- GeSe2 [P-3m1], sheet, 4 layers: PBE+D3(BJ) mean nearest-neighbor separation 2.573 angstrom, vertical distance between the top and bottom atoms 20.99 angstrom, average spacing between neighboring layers 5.982 angstrom
- ordered In0.4Ga0.2Al0.4N [R3m, rhombohedral]: HSEsol calculated widest DOS gap near the Fermi level EF 1.807 eV, calculated gap between the highest occupied and lowest unoccupied levels 1.807 eV
- (100) tetragonal ZrOS surface [P4/nmm, tetragonal], 3.6 Å film: r2SCAN+D3(BJ) surface energy per unit area 0.65 J/m2
- lead tin telluride PbSnTe2 [P4/mmm, tetragonal]: DFT-PBEsol cell volume per atom 32.3 Å^3/atom
- HfCoNiSi2 [I-4m2], (100) surface, 7.5 Å film: WC work function φ 4.52 eV
- RbGdSe2 [R-3m], (11-20) surface, 4.2 Å film: DFT-PBEsol mean nearest-neighbor separation 2.900 angstrom, separation of the film's two opposite outermost atomic planes 2.570 angstrom, minimum nearest-neighbour distance 2.721 angstrom
- (100) C49 TiSi2 surface [Cmcm, orthorhombic], 8.9 Å film: DFT-r2SCAN DOS near EF (about ±0.2 eV) 0.542 states/eV per atom
- ordered Sn0.625Si0.375 [P-43m, cubic]: PW91 (remark: doubtful: it includes the strain energy of another functional's geometry) mixing energy relative to Si and Sn in the Fd-3m structure 144.5 meV atom⁻¹
- rock-salt HfC [Fm-3m], (001) surface, 11.5 Å film: DFT-PBE surface energy per unit area 1.92 J/m2 [lab value: HfC (phase not stated): mean surface energy = 1.825 J/m² (1773 K, multiphase equilibrium)]
- (11-20) CuPt-ordered InAs0.5Sb0.5 surface [R3m, rhombohedral], 4.5 Å film: DFT-PBEsol mean nearest-neighbor separation 2.647 angstrom, separation of the film's two opposite outermost atomic planes 3.093 angstrom, minimum nearest-neighbour distance 2.593 angstrom
- ordered Sn0.125Si0.375Ge0.5 [P-43m, cubic], neutral Sn vacancy (VSn), 32-atom cell, from the pure elements: DFT-r2SCAN formation enthalpy 2.92 eV
- ordered WS0.5Se0.5Te [P3m1, trigonal], neutral H in an interstitial position (H_i), 24-atom cell, from the pure elements: rev-vdW-DF2 formation enthalpy 1.25 eV
- W-Mo-Ru compound W3Mo2Ru [Amm2, orthorhombic]: DFT-r2SCAN ρ 15.01 g/cm³, mean nearest-neighbor separation 2.675 angstrom, lattice parameter along the a axis 4.462 angstrom, b lattice parameter 3.151 angstrom, cell length c 13.29 angstrom, mean nearest-neighbour (NN) distance of molybdenum for a coordination number of 8 2.727 angstrom
- GeTe, thin film exposing the (100) face, about 12 Å thick, with Cd for the outermost Ge: revPBE work function φ 4.40 eV
- theta-Al2O3 [C2/m]: DFT-r2SCAN E_form -3.29 eV atom⁻¹ [lab value: Al2O3 (corundum, R-3c): formation enthalpy = -1674.8 kJ/mol (298 K)]
- Na3I2Cl [C2/c, monoclinic]: DFT-PBE electron band mass 0.31 m₀